According to rVV10, SnPtSe4 in C2/m, No. 12 has a calculated largest eigenvalue gap in the neighborhood of the Fermi level of 0.233 eV and a calculated occupied-unoccupied gap of 0.233 eV.